compound, case, method, remark, result
α-cristobalite SiO2(101) terminated by 4.9 non-geminal single silanol groups per nm², "reaction O-Hf(C5H5)(NMe2)2* + HCOOH → O-Hf(C5H5)(NMe2)(O2CH)* + HNMe2 (co-reactant's ligand exchange; following O-H* + HfCp(NMe2)3 → O-Hf(C5H5)(NMe2)2* + HNMe2; the grafted Hf is bonded to one O of the surface), surface supercell of 1.63 nm²", rev-vdW-DF2//r2SCAN+rVV10, not checked against measurements, "ΔE_ads before reaction (negative if bound) -0.37 eV; E(separated products) − E(separated reactants) -0.75 eV; best-site reaction energy including product desorption, from separated reactants to separated products (best of the sites found) -0.84 eV; product-complex energy relative to the separated reactants (products adsorbed, not yet desorbed) -1.24 eV; product desorption energy 0.49 eV"
H-terminated Si(111), "reaction GeH4(g) + H* → GeH3* + H2(g) (exchange with a surface group; the molecule's Ge atom gives one of its own H atoms to the leaving group, and takes the surface's) at a surface Si atom, surface supercell of 1.15 nm²", rev-vdW-DF2//r2SCAN+rVV10, not checked against measurements, "ΔE_ads before reaction (negative if bound) -0.14 eV; E(separated products) − E(separated reactants) -0.36 eV; product-complex energy relative to the separated reactants (products adsorbed, not yet desorbed) -0.40 eV; product desorption energy 0.04 eV"
"chlorinated m-HfO2(-111), Cl areal density 9.2 × 10¹⁴ cm⁻²", "ligand transfer Cl* + Al(CH3)3 → CH3* + AlCl(CH3)2, which hands CH3 to a top Hf atom (originally bonded to 4 O and 3 Cl), cell area 1.31 nm²", HSE06-D3(BJ)//r2SCAN+rVV10, not checked against measurements; includes the strain of a crowded layer, "adsorption energy of the reactant in the initial state, negative when bound -0.74 eV"
β-phase Si3N4(0001) at coverages of 6.0 NH2 nm⁻² and 6.0 NH nm⁻², "reaction N-H* + SiH2(NEt2)2 → N-SiH(NEt2)2* + H2 (first ligand exchange), simulation cell of area 1.50 nm²", HSE06-D3(BJ)//r2SCAN+rVV10 with a ωB97M-V cluster correction, not checked against measurements, "pre-reaction adsorption energy (negative = energetically favorable) -0.74 eV; net energy change from isolated reactants to isolated products -1.06 eV; reaction energy ΔE from non-interacting reactants to adsorbed products, desorption not included -1.13 eV; gaseous product desorption energy 0.07 eV"
Si0.5Ge0.5(100) (2×1) reconstruction with one Cl on each atom of the dimers, "etch step (*Ge)(*GeCl)(*Si)SiCl + Cl2(g) → (*Ge)(*Si)SiCl2 + *GeCl2 (Cl2 breaking the Si-Ge dimer bond), cell area 1.22 nm²", r2SCAN+rVV10, not checked against measurements; one random arrangement of the alloy, "adsorption energy of the reactant in the initial state, negative when bound -0.21 eV; energy of reaction, separated reactants to product -1.75 eV; ΔE_rxn (separated reactants → product, most favourable site found) -1.84 eV"
bare monoclinic ZrO2(-111), "ligand transfer O* + Hacnac → O-H* + acnac* (acnac = 4-iminopent-2-en-2-olate), which hands acnac to a top Zr atom (originally bonded to 6 O), 1.33 nm² cell", RPBE//r2SCAN+rVV10, not checked against measurements, "adsorption energy of the reactant in the initial state, negative when bound -0.34 eV; energy of reaction, separated reactants to product -0.03 eV; reaction energy (from the separated reactants to the product, in the surface's lowest form found) -0.40 eV"
otherwise clean GaAs(001) with the β2(2×4) reconstruction, "reaction H2(g) + Cl* → H* + HCl(g) (exchange with a surface group; the molecule's H atom bonds to the surface group's Cl atom, and the rest of the molecule stays on the surface) at a surface Ga atom at the trench's edge, As-H at a neighbouring site, 2.55 nm² periodic surface cell", r2SCAN+rVV10, not checked against measurements, "ΔE_ads before reaction (negative if bound) -0.11 eV; E(separated products) − E(separated reactants) 1.13 eV; product-complex energy relative to the separated reactants (products adsorbed, not yet desorbed) 0.56 eV; product desorption energy 0.56 eV"
Ge(100)-2×1 with the dangling bond of every dimer atom saturated by one H, "etch step (*Ge)2(*GeH)GeF + H2O(g) → (*Ge)2GeF(OH) + *GeH2 (H2O breaking the Ge-Ge dimer bond), in-plane cell area of 1.28 nm²", HSE06-D3(BJ)//r2SCAN+rVV10 with a ωB97M-V cluster correction, not checked against measurements, energy of adsorption before reaction (negative = favourable) -0.35 eV; relative energy of the product (separated reactants = 0) -0.30 eV
"InP(100)-(2×2), ending in P dimers with one H each", "etch step *PH + HF(g) → F (on 2 In) + *PH-H (HF splitting its H-F bond), 1.39 nm² cell", ωB97M-V//r2SCAN+rVV10, not checked against measurements, "adsorption energy of the reactant in the initial state, negative when bound -0.34 eV; energy of reaction, separated reactants to product -0.58 eV"
AlF3 in the amorphous phase, "ligand transfer F* + HCl → Cl* + HF, which hands Cl to a top Al atom (originally bonded to 5 F), cell area 1.39 nm²", RPBE//r2SCAN+rVV10, not checked against measurements; one site of one small amorphous model, "adsorption energy of the reactant in the initial state, negative when bound -0.22 eV; energy of reaction between the separated reactants and the separated products 0.33 eV; final-state energy before desorption, relative to the separated reactants 0.45 eV; E_des of the gaseous product -0.13 eV"
clean (001)-oriented Si0.75Ge0.25 surface with a 2×1 surface unit cell, "reaction BH3(g) → BH2* + H* (dissociative adsorption) at the two atoms of one dimer (bare Si and bare Si), surface supercell of 2.41 nm²", rev-vdW-DF2//r2SCAN+rVV10, not checked against measurements; one random arrangement of the alloy, ΔE_ads before reaction (negative if bound) -1.94 eV; product energy referenced to the separated reactants -1.88 eV
bare 4H-SiC(11-20), "etch step CH3F(g) → CH3 (on 1 Si) + F (on 1 Si) (CH3F breaking its C-F bond), 1.07 nm² cell", r2SCAN+rVV10, not checked against measurements, "adsorption energy of the reactant in the initial state, negative when bound -0.81 eV"
clean (11-20)-oriented GaN surface, "reaction AlCl3(g) → AlCl2* + Cl* (dissociative adsorption; AlCl2 goes to the N atom and Cl to the Ga atom) at two bonded surface atoms (bare Ga and bare N), simulation cell of area 1.14 nm²", r2SCAN+rVV10, not checked against measurements, pre-reaction adsorption energy (negative = energetically favorable) -3.52 eV; final-state energy referenced to the separated reactants -2.05 eV